DFT results

Calculations on the reaction Ru(EtCp)2 → C14H17Ru* + H* (by C-H scission; Ru(EtCp)2 = bis(ethylcyclopentadienyl)ruthenium) at a full inhibitor layer of benzotriazole (bound by benzotriazole → C6H5N3*; 1.9 per nm²), less one molecule per cell, on bare Ru(0001) (1.57 nm² cell) with r²SCAN+rVV10 (remark: not checked against measurements) yield a transition-state energy relative to the separated reactants of -1.31 eV, an activation energy from the adsorbed state of 0.10 eV, an increase in TS energy caused by the inhibitor, relative to the uninhibited surface, each at its best site of 0.98 eV and a ΔE_r for forming the adsorbed products from the non-interacting reactants of -2.09 eV.
Calculations on a free-standing (-111) film of 4 cation layers cut from monoclinic (P21/c) HfO2 (bare) with HSE06 on r²SCAN+rVV10 geometries (remark: not checked against measurements; the k-mesh can miss a band edge) yield an E_vac − E_VBM averaged over both surfaces of 7.54 eV, a mean of the top- and bottom-surface EAs of 2.16 eV and a calculated VBM–CBM gap (counting any surface states) of 5.38 eV.
Calculations on the reaction O-H* + AlMe3 → O-AlMe2* + CH4 (AlMe3 = trimethylaluminium) at a full inhibitor layer of bis(dimethylamino)dimethylsilane (bound by SiMe2(NMe2)2 + H* → SiC4H12N* + C2H7N; 1.8 per nm²), less one molecule per cell, on a-Al2O3 (7.2 OH/nm²) (1.11 nm² supercell, gas pressure 10 Pa) with transition-state theory on r²SCAN+rVV10 (remark: not checked against measurements; one patch of a glass that a learned potential made; the slab has a lower form; with estimated vibrations) yield a log10 of net reaction events per site per second at 150 °C, disregarding competing reactions of 4.0, a log10 of net reaction events per site per second at 250 °C, disregarding competing reactions of 4.4 and a log10 of net reaction events per site per second at 350 °C, disregarding competing reactions of 4.4.
Calculations on the aqueous cleavage of the Al-O bond of [AlF2(H2O)3-OH2]⁺ by water (3 extra explicit H2O, pure water, water-exchange reaction) with ωB97M-V/SMD//B3LYP-D4 (remark: this method missed its lab check; ωB97M-V's barriers on metals are below measured ones) yield a gas-phase electronic contribution to ΔG‡ at 25 °C of 44.9 kJ mol⁻¹, a continuum solvation correction ΔΔG_solv to the free-energy barrier at 25 °C of -8.3 kJ mol⁻¹, a ΔZPVE term in ΔG‡ (25 °C) of -3.2 kJ mol⁻¹, a ΔH_therm contribution to ΔG‡(25 °C) of 0.2 kJ mol⁻¹ and an entropic component of the activation free energy (−TΔS, 25 °C) of -1.5 kJ mol⁻¹.
Calculations on rutile TiO2 codoped with 1 Be_Ti and 2 Ta_Ti per 16 f.u. (most stable of the configurations tested, unstressed, monoclinic Cm, axes as in ideal rutile with a ≤ b) with PBEsol (remark: the same calculation in r2SCAN+rVV10 missed its lab check; the rutile cell is partly reconstructed; the rutile cell can't hold a distortion that may lower it; the cell is polar, so this may be a frozen ferroelectric's response; undoped rutile TiO2 comes out much too soft) yield a frequency of the a-polarised soft phonon of 65 1/cm, a soft-mode frequency along the b axis of 72 1/cm, a frequency of the c-polarised soft phonon of 61 1/cm, an a-axis soft-mode contribution normalized to the a-axis ionic dielectric constant of 0.15, a fractional soft-mode contribution to ε_ion along b of 0.18 and a soft-mode fraction of the ionic dielectric constant along c of 0.51.
With r2SCAN, we obtain for a Zn atom (neighbours O at 1.95, 2.01 and 2.03 Å; H at 1.61 Å; nearest metal Ga at 2.91 Å; 1.61 Å from the defect) at an O vacancy holding two H (charge 0; as two H on metals; the missing O was bonded to 2 In, 1 Ga and 1 Zn; nearest metals Ga at 2.2 Å, Zn at 2.2 Å, In at 2.2 Å, In at 2.3 Å and In at 3.6 Å) in amorphous 10:1:1 indium-gallium-zinc oxide (remark: such values missed their lab check; a learned potential made the glass) a ⁶⁷Zn quadrupolar coupling constant C_Q of -16.5 MHz and a η_Q of 0.83.
With TASK on r²SCAN geometries, we obtain for 3C-SiC (F-43m) with Ga on 3.7% of the Si sites (1.8×10²¹ cm⁻³) (periodic array of neutral dopants, at the undoped r2SCAN lattice, no spin-orbit coupling) (remark: not checked against measurements) an energy of the lowest VBM-derived level in the doped crystal relative to the undoped VBM of -0.431 eV, a spectral weight of the lowest VBM-derived level of 20 %, a dopant-induced energy shift of the second-lowest-lying state split from the valence-band edge of 0.208 eV and a SW of the 2nd-lowest VBM sublevel of 78 %.
Calculations on CH3 adsorbed on Cu(111) (0.9 nm² surface supercell) with RPBE//rev-vdW-DF2 (remark: at best metastable in rev-vdW-DF2; a forced packing, past saturation) yield an adsorption energy per adsorbate averaged over the adlayer, 11.1 per square nanometre, negative if bound of -0.41 eV.
Calculations on O-site P (P_O) in c-diindium trioxide (1×10²⁰ cm⁻³ defects in the +1 charge state, P displaced from the lattice site on relaxation, without phonon–carrier scattering) with r²SCAN + T-matrix and Boltzmann transport (remark: this method missed its lab check on dopants that give free carriers; the defect's scattering is probably a little low) yield a lattice thermal conductivity κ_L at room temperature including only the force-constant perturbation of the defect of 10.3 W m⁻¹ K⁻¹.
Calculations on nitrogen at the Σ11 [1-10](113) symmetrical tilt grain boundary in body-centered cubic molybdenum (at interstitial sites, 3.04 atoms nm⁻² of solute) with PBEsol + Landauer transport (remark: the same calculation in r2SCAN missed its lab check on pure metals' clean boundaries; may not be converged) yield a solute-induced increase in specific grain boundary resistance of 0.067 fΩ m², a resistance-area product of 0.884 fΩ m², an average probability of electron reflection of 52.6 % and a Landauer conductance per unit cross-sectional area of 0.5957 ×10¹⁵ S/m².
Calculations on the aqueous cleavage of the P-O bond of PO(OH)2-OPO(OH)2 (a cluster model of phosphosilicate glass) by F⁻ (3 further explicit waters, etchant at 1 mol/L, an alternative to the lowest path found, dissociative path) with r²SCAN-D4/SMD//B3LYP-D4 (remark: this method missed its lab check; rough, as a constrained structure stands in for a saddle) yield a maximum Gibbs energy rise from the reactants or any minimum to a later transition state at 25 °C of 108.7 kJ mol⁻¹.
With HSE06 on r²SCAN geometries, we obtain for an O atom (bonded to 1 In and 3 Zn at 1.87 to 2.20 Å) in amorphous InGaZnO4 (melt-quench model no. 2, without defects) (remark: such values missed their lab check; a learned potential made the glass) a ¹⁷O C_Q of -2.59 MHz.
With HSE06-D3(BJ)//r²SCAN+rVV10, we obtain for the reaction O-Mo(NtBu)2(NMe2)* + H2S → O-Mo(NtBu)2(SH)* + HNMe2 (co-reactant's ligand exchange; following O-H* + Mo(NtBu)2(NMe2)2 → O-Mo(NtBu)2(NMe2)* + HNMe2; the grafted Mo is bonded to one O of the surface) on α-cristobalite SiO2(101) with 4.9 single silanols per nm² (1.63 nm² cell) (remark: r2SCAN+rVV10 missed its lab check on barriers) a transition-state energy relative to an intermediate of 0.44 eV, a transition-state energy relative to the separated reactants of -0.18 eV, an activation energy of the reverse reaction starting from an intermediate of 0.62 eV and an overall reaction barrier, maximum energy rise from any state to a subsequent state, including product desorption of 0.76 eV.
Calculations on the gas-phase dissociative electron attachment e⁻ + Si(NMe2)3(OH) → Si(NMe2)2(OH) + NMe2⁻ with r²SCAN-D4//ωB97X-D3(BJ) (remark: not checked against measurements) yield a 0 K thermochemical threshold energy of 3.47 eV.
Calculations on a surface Si atom (bonded to N and 2 Si, and to F of the adsorbate; 1.6 Å below the adsorbate-free surface's top heavy atom) beside reacted F2 (split into 2 × F (on Si)) on Si(100)-2×1 surface saturated with H–Si–Si–NH2 dimers, all oriented the same way within a row (adsorbed at an areal density of 0.85/nm²) with r²SCAN ΔSCF on r²SCAN+rVV10 geometries (remark: other products may be lower) yield a binding energy E_b of the silicon 2p3/2 level with respect to the vacuum level of the surface without adsorbates (calibrated to one measured line) of 104.88 eV, a Si 2p3/2 chemical shift referenced to the substrate's own Si 2p3/2 line of 1.64 eV, an initial-state term of ΔE_B(Si 2p3/2) relative to the substrate line of 0.84 eV and a final-state component of the Si 2p3/2 CLS (referenced to the substrate line) of 0.80 eV.
With PBEsol at r²SCAN's lattice, we obtain for the H–F complex (H_i–F_O) in ordered Hf0.5Zr0.5O2 [No. 7] (polar orthorhombic phase, Hf and Zr in alternate (001) planes, charge 0, at a 3-fold site of O, C1 symmetry, local vibrational mode: the 2nd highest of 3) a harmonic vibrational frequency (96-site supercell, single k-point) of 1189 1/cm.
With PBEsol on HSE06 geometries, we obtain for N-site Ge (Ge_N) in beta-trisilicon tetranitride (charge 0, spin 1/2, on the N site with 3 Si at a mean 1.73 Å, about C3h symmetry, nucleus: Si with 4 N at 1.74 to 1.76 Å, 3.37 Å from the atom with the most spin, mean of 6 alike) (remark: this charge is never the stable one; the isotropic part lacks core polarization) an isotropic ²⁹Si hyperfine parameter A_iso of 2.50 MHz and a ²⁹Si anisotropic HFCC A_aniso (A∥ = A_iso + 2A_aniso) of -0.29 MHz.
Calculations on one gold atom on an unsupported, defect-free monolayer of 1T-PtSe2 with RPBE on r²SCAN+rVV10 geometries (remark: not checked against measurements) yield an activation energy for penetration of the sheet from the site where it lands of 2.70 eV.
Calculations on Sr-Ti co-doped wurtzite GaN with 12.5% Sr and 12.5% Ti on the cation sites (zero stress, one Ga36Sr6Ti6N48 special quasirandom structure (SQS), single-domain) with r²SCAN+rVV10 (remark: not checked against measurements) yield a piezoelectric tensor component e33 of 0.87 C/m2, a piezoelectric tensor component e31 of -0.29 C/m2, a piezoelectric tensor component e15 of -0.29 C/m2 and an e31,eff of a substrate-clamped thin film of -0.62 C/m2.
Calculations on gaseous Ta(NtBu)(NEtMe)⁻ (doublet, anion of: (tert-butylimido)(ethylmethylamido)tantalum) with ωB97X-D3(BJ) yield a Hirshfeld charge of the tantalum atom of -0.06 e, a q_Hirshfeld(NtBu) of -0.57 e, a stockholder (Hirshfeld) charge on the ethyl(methyl)amido ligand of -0.36 e, a Hirshfeld spin population on the Ta atom of 0.99, a Hirshfeld spin population on the NtBu ligand of -0.01 and a spin population on the NMeEt fragment from Hirshfeld analysis of 0.03.
With r²SCAN-D4//PBE0-D3(BJ), we obtain for the gas-phase reaction SiH3(NsBu2) → SiH3 + NsBu2 (remark: not checked against measurements) a BDE at 298 K of 324.6 kJ mol⁻¹.
With r2SCAN, we obtain for an O atom (bonded to 1 In and 2 Ga; 3.98 Å from the defect) at an O vacancy (charge +2; the missing O was bonded to 4 In and 1 Ga; nearest metals Ga at 2.2 Å, In at 2.2 Å, In at 2.4 Å, In at 2.5 Å and In at 2.6 Å) in amorphous indium gallium oxide with an atomic In:Ga ratio of 3:1 (remark: not checked against measurements; a learned potential made the glass; includes a lasting rearrangement of the glass; without the cell's charged background, about 0.2 eV higher per unit of positive charge; with the core hole its sign may differ) an O 1s BE shift (initial state only) vs. mean O BE of the defect-free film of 0.67 eV and an initial-state O 1s core-level shift (CLS) from the same atom's binding energy in the pristine structure of 0.31 eV.
With PW6B95-D3(BJ)//ωB97X-D3(BJ), we obtain for the reactant complex of the gas-phase reaction Si(OCH3)3(CH2CH2CH3) + Si(OH)(NH2)3 → Si(NH2)3(OSi(OCH3)2(CH2CH2CH3)) + CH3OH (singlet; second reactant: a molecular model of a silanol on nitride; surface modeled: silicon nitride) (remark: not checked against measurements) an enthalpy relative to the separated reactants at 298 K of -30.1 kJ mol⁻¹.
With ωB97M-V//ωB97X-D3(BJ), we obtain for the gas-phase dissociation C6F14⁺ → n-C4F9 + C2F5⁺ (parent molecule: perfluorohexane) (remark: not checked against measurements) a dissociation energy at 0 K of 1.17 eV.